HNa2PZn [P21/m]; HSE12; calculated band gap 2.48 eV
Ti8AgPdZn2 [I4/mmm]; hybrid DFT (HSE06); formation energy -0.23 eV per atom
TiTaSi [P31m]; DFT (PBEsol) (remark: doubtful: the average over energy may be far from the value at the Fermi level itself, and can even change the other way); density of states within about 0.4 eV of the Fermi level 0.788 states/eV per atom
hexagonal YH3O3 [P63/m], (10-10) surface, 10.8 Å film; DFT (PBEsol); ionization potential 5.67 eV